PET-OMat-S (machine-learned potential) run on titanium cobalt nickel silicide Ti₄CoNi₃Si₄ (Pm, no. 6) finished: shear modulus (Hill average) = 88.80 GPa, Young's modulus (Hill average) = 226.4 GPa, highest zone-centre vibration of the computed cell = 421.6 cm⁻¹, energy of mixing from TiCoSi and TiNiSi in the Pnma structure = 2.662 meV/atom, Poisson's ratio (Hill average) = 0.275, longitudinal speed of sound in a polycrystal = 7.103 km/s
MACE-MPA-0 (machine-learned potential) run on HfZrTi3N5 (R3m) finished: shear modulus (Hill average) = 147.3 GPa, Young's modulus (Hill average) = 372.0 GPa, elastic constant C11 = 448.9 GPa, elastic constant C12 = 156.5 GPa, elastic constant C13 = 175.9 GPa, elastic constant C33 = 433.9 GPa
PBEsol run on Cu₂ZnSiSe₂Te₂ (C2, no. 5) finished: shear modulus (Hill average) = 28.07 GPa, Young's modulus (Hill average) = 73.68 GPa, Poisson's ratio (Hill average) = 0.312
MACE-MPA-0 (machine-learned potential) run on Ca-Y-Pd compound CaY₂Pd (P4/mmm, no. 123) finished: shear modulus (Hill average) = 17.95 GPa, Young's modulus (Hill average) = 46.43 GPa, elastic constant C11 = 80.56 GPa, elastic constant C12 = 22.14 GPa, elastic constant C13 = 26.33 GPa, elastic constant C33 = 41.58 GPa